Simulation summary

Ba3InBi in C2/m, #12
functional: r2SCAN+rVV10
quadrupole coupling size (Bi): 132 MHz
highest NQR line (Bi): 22.0 MHz

Na4Zr3S8 in R-3m, #166
functional: r²SCAN
volume: 23.6 Å³/atom

Ba2CuO2I in P2_1/m, #11
functional: r2SCAN+rVV10
computed least direct gap: 2.58 eV
computed band gap with spin-orbit coupling: 2.56 eV

LaMgZn5 in Pnma, #62
functional: r²SCAN
states at the Fermi level: 0.41 per eV per atom

VFe14Ge in Cmmm
functional: r²SCAN
plasma frequency: 3.66 eV
rms Fermi velocity: 3.28 ×10⁵ m/s
resistivity times mean free path: 14.8 ×10⁻¹⁶ Ω m²
lowest plasma frequency: 3.48 eV
highest plasma frequency: 3.80 eV
resistivity times mean free path along best axis: 14.0 ×10⁻¹⁶ Ω m²

HfNi9Ga2 in P4/mmm, #123
functional: r²SCAN
mean Bader charge (Hf): 1.59 e
mean Bader charge (Ni): -0.28 e
mean Bader charge (Ga): 0.45 e

RbBi3S5 in Pnma, #62
functional: r2SCAN+rVV10
electrons per atom (filled shells, Rb 4p): 6.0
band centre from the valence band top (filled shells, Rb 4p): -10.43 eV
electrons per atom (filled shells, Bi 6s): 2.0
band centre from the valence band top (filled shells, Bi 6s): -9.81 eV
electrons per atom (filled shells, Bi 6p): 2.2
electrons per atom (filled shells, S 3p): 4.8

Co2Ni3Ir in Cmmm, #65
functional: r²SCAN
states at the Fermi level per eV per atom of its element (Co 3d): 0.51
states at the Fermi level per eV per atom of its element (Ni 3d): 0.45
states at the Fermi level per eV per atom of its element (Ir 5d): 0.60

V7W6 in R-3m
functional: r²SCAN
mean interband ε2 from 800 to 2500 nm: 47

Ti6Ga2P in P-62m, #189
functional: r²SCAN
volume: 15.9 Å³/atom

scheelite-type NaTmMo2O8 in I-4, #82
functional: r²SCAN
nearest neighbours (Mo–O): 1.78 Å
nearest neighbours (Tm–O): 2.34 Å
nearest neighbours (Na–O): 2.44 Å

C4H6ClCuN10 in P2/c, #13
functional: r2SCAN+rVV10
gap slope with pressure: -212 meV/GPa
computed gap slope with log volume: 2.42 eV
computed least direct gap slope with log volume: 2.42 eV
hydrostatic bulk modulus: 11.4 GPa

PtCuZn6 in R-3m, #166
functional: r²SCAN
wavelength (dip in reflectance): 420 nm
reflectance (dip in reflectance): 57 %

Na2FeH2F8 in C2/m, #12
functional: r2SCAN+U
electrons per atom (filled shells, Fe 3d): 5.4
band centre from the valence band top (filled shells, Fe 3d): -5.64 eV
electrons per atom (filled shells, H 1s): 0.3
band centre from the valence band top (filled shells, H 1s): -5.79 eV
electrons per atom (filled shells, F 2p): 5.6
band centre from the valence band top (filled shells, F 2p): -2.34 eV

KYCuBr6 in C2
functional: r2SCAN+U+rVV10
magnetic moment: 0.00 μB/atom

Li2LaPrO2Te2 in P4mm, #99
functional: r²SCAN
hole mass (in the ab plane): 0.44 m_e
hole mass (along c): 1.7 m_e

LaYSe2 in R-3m, #166
functional: r2SCAN+rVV10
states at the Fermi level per eV per atom of its element (La 5d): 0.87
states at the Fermi level per eV per atom of its element (La 4f): 0.23
states at the Fermi level per eV per atom of its element (Y 4d): 0.68
states at the Fermi level per eV per atom of its element (Se 4p): 0.074

Sr2PtSbO6 in C2/m
functional: r²SCAN
mean spins with what they induce (Pt): 0.84 μB

Rb4Hg3Cl10 in I4/mmm, #139
functional: r2SCAN+rVV10 shifted to the HSE06 gap
refractive index at 589 nm (across c): 1.97
refractive index at 589 nm (along c): 1.96

ScV6Sn4 in R-3m, #166
functional: r²SCAN
largest spin moment within a sphere: 1.24 μB
mean spin splitting in the top 1 eV of filled states: 0.150 eV
mean spin splitting in the bottom 1 eV of empty states: 0.13 eV
largest spin polarisation of a current: 44 %
best other order less best altermagnet: 0.0 meV per magnetic atom

Pd3Ag4Bi in I4/mmm
functional: r²SCAN
field gradient Vzz (Ag): 1.44 ×10²¹ V/m²
field gradient's asymmetry (Ag): 0.42
field gradient Vzz (Bi): 24.0 ×10²¹ V/m²
field gradient's asymmetry (Bi): 0.00
quadrupole coupling size (Bi): 244 MHz
highest NQR line (Bi): 40.7 MHz

CaZnGe in P4/nmm, #129
functional: r²SCAN
computed band gap: 0.00 eV

Ca2Ir3AuGe4 in P-4m2, #115
functional: r²SCAN
width of hyperbolic range: 0.00 eV
mean interband ε2 from 800 to 2500 nm: 47

Ni2AsTe in P-6m2
functional: r²SCAN
electrons per atom (filled shells, Te 5s): 1.8
band centre from the Fermi level (filled shells, Te 5s): -12.52 eV
electrons per atom (filled shells, Te 5p): 4.2
band centre from the Fermi level (filled shells, Te 5p): -4.67 eV